| compound | system | method | remark | initial-state ΔBE(O 1s) vs. the O mean in the defect-free film [eV] | O 1s BE shift (initial state only, same atom, defective minus pristine) [eV] |
|---|---|---|---|---|---|
| amorphous InGaZnO4 | O atom (bonded to 2 In and 1 Zn; to 2 In and 2 Zn without the defect; 2.70 Å from the defect) at interstitial H (charge +1; as a hydroxyl; nearest metals Zn at 2.5 Å, In at 2.6 Å, Ga at 3.0 Å, In at 3.0 Å and In at 3.2 Å) | r²SCAN | not checked against measurements; a learned potential made the glass; includes a lasting rearrangement of the glass; without the cell's charged background, about 0.2 eV higher per unit of positive charge; with the core hole its sign may differ | -0.63 | -0.83 |
| non-crystalline In-Zn oxide of metal composition In:Zn = 1:3 | O atom (bonded to 1 In and 3 Zn; 3.36 Å from the defect) at interstitial H (charge +1; as a hydroxyl; nearest metals Zn at 2.5 Å, In at 2.6 Å, Zn at 2.6 Å, Zn at 2.6 Å and Zn at 2.6 Å) | r²SCAN | not checked against measurements; a learned potential made the glass; without the cell's charged background, about 0.2 eV higher per unit of positive charge; with the core hole its sign may differ | 0.28 | 0.24 |
| amorphous 5:1:6 indium-gallium-zinc oxide | O atom (bonded to 2 In and 2 Zn; 3.01 Å from the defect) at an O vacancy holding one H (charge -1; as H on metal; the missing O was bonded to 1 In and 3 Zn; nearest metals Zn at 1.6 Å, Zn at 1.8 Å, In at 2.0 Å, Zn at 2.2 Å and Zn at 3.1 Å) | r²SCAN | not checked against measurements; a learned potential made the glass; it may ionize in a larger cell; metals trap two of the electrons, and in HSE06 such forms are almost never as stable as charge +1; without the cell's charged background, about 0.2 eV higher per unit of positive charge; with the core hole its sign may differ | -0.26 | 0.00 |
| amorphous 1:3:2 indium-gallium-zinc oxide | O atom (bonded to 1 In and 2 Ga; 3.07 Å from the defect) at interstitial H (charge -1; as a hydroxyl; nearest metals Zn at 2.6 Å, Ga at 2.6 Å, Ga at 2.7 Å, In at 3.3 Å and In at 3.3 Å) | r²SCAN | not checked against measurements; a learned potential made the glass; metals trap two of the electrons, and in HSE06 such forms are almost never as stable as charge +1; without the cell's charged background, about 0.2 eV higher per unit of positive charge; with the core hole its sign may differ | 0.06 | 0.23 |
| amorphous 2:1:1 indium-gallium-zinc oxide | O atom (bonded to 4 In; 3.21 Å from the defect) at interstitial H (charge -1; as H on metal; nearest metals Ga at 1.5 Å, In at 2.3 Å, In at 2.9 Å, In at 3.1 Å and In at 3.3 Å) | r²SCAN | not checked against measurements; a learned potential made the glass; usually not the lowest form at this charge; includes a lasting rearrangement of the glass; without the cell's charged background, about 0.2 eV higher per unit of positive charge; with the core hole its sign may differ | -0.10 | 0.13 |
| amorphous 10:1:1 indium-gallium-zinc oxide | O atom (bonded to 3 In; 3.26 Å from the defect) at interstitial H (charge -1; as a hydroxyl; nearest metals In at 2.6 Å, In at 2.6 Å, In at 2.8 Å, In at 2.9 Å and In at 3.0 Å) | r²SCAN | not checked against measurements; a learned potential made the glass; it may ionize in a larger cell; metals trap two of the electrons, and in HSE06 such forms are almost never as stable as charge +1; includes a lasting rearrangement of the glass; without the cell's charged background, about 0.2 eV higher per unit of positive charge; with the core hole its sign may differ | -0.42 | 0.10 |
| amorphous In-Ga-Zn oxide (In:Ga:Zn = 4:1:1) | O atom (bonded to 2 In and 1 Ga; 2.63 Å from the defect) at an O vacancy holding one H (charge +1; as H on metal; the missing O was bonded to 4 In; nearest metals In at 2.0 Å, In at 2.3 Å, In at 2.6 Å, In at 2.6 Å and In at 3.5 Å) | r²SCAN | not checked against measurements; a learned potential made the glass; without the cell's charged background, about 0.2 eV higher per unit of positive charge; with the core hole its sign may differ | 0.32 | 0.35 |
| non-crystalline Ga-Zn oxide of metal composition Ga:Zn = 2:1 | O atom (bonded to 3 Ga; 3.05 Å from the defect) at an O vacancy (charge 0; the missing O was bonded to 2 Ga and 1 Zn; nearest metals Ga at 1.5 Å, Ga at 1.7 Å, Zn at 2.2 Å, Ga at 3.2 Å and Ga at 3.3 Å) | r²SCAN | not checked against measurements; a learned potential made the glass; with the core hole its sign may differ | 0.34 | -0.17 |
| amorphous In-Ga-Zn oxide (In:Ga:Zn = 4:2:3) | O atom (bonded to 2 In and 1 Zn; 2.84 Å from the defect) at an O vacancy (charge 0; the missing O was bonded to 2 In and 2 Zn; nearest metals In at 1.7 Å, In at 2.2 Å, Zn at 2.2 Å, Zn at 2.6 Å and In at 3.4 Å) | r²SCAN | not checked against measurements; a learned potential made the glass; with the core hole its sign may differ | -0.21 | 0.12 |
| amorphous 5:1:3 indium-gallium-zinc oxide | O atom (neighbours In at 2.10 Å (which has 6 O), In at 2.11 Å (6 O), Zn at 2.20 Å (4 O), Zn at 2.22 Å (4 O); 2.58 Å from the defect) at interstitial H (charge -1; as H on metal; nearest metals Zn at 1.7 Å, Zn at 1.8 Å, Zn at 1.9 Å, In at 3.3 Å and In at 3.3 Å) | r²SCAN | not checked against measurements; a learned potential made the glass; usually not the lowest form at this charge; without the cell's charged background, about 0.2 eV higher per unit of positive charge; with the core hole its sign may differ | -0.53 | -0.80 |
| non-crystalline In-Ga oxide of metal composition In:Ga = 3:1 | O atom (bonded to 4 In; 3.98 Å from the defect) at an O vacancy (charge +2; the missing O was bonded to 3 In; nearest metals In at 2.3 Å, In at 2.4 Å, In at 2.5 Å, In at 2.8 Å and Ga at 3.7 Å) | r²SCAN | not checked against measurements; a learned potential made the glass; without the cell's charged background, about 0.2 eV higher per unit of positive charge; with the core hole its sign may differ | 0.16 | 0.57 |
| amorphous In-Ga-Zn oxide (In:Ga:Zn = 1:1:4) | O atom (bonded to 2 Ga and 1 Zn; 3.82 Å from the defect) at an O vacancy holding one H (charge -1; as H on metal; the missing O was bonded to 1 In and 3 Zn; nearest metals Ga at 1.5 Å, In at 1.8 Å, Zn at 2.5 Å, Zn at 2.6 Å and Zn at 3.3 Å) | r²SCAN | not checked against measurements; a learned potential made the glass; metals trap two of the electrons, and in HSE06 such forms are almost never as stable as charge +1; without the cell's charged background, about 0.2 eV higher per unit of positive charge; with the core hole its sign may differ | 0.15 | -0.08 |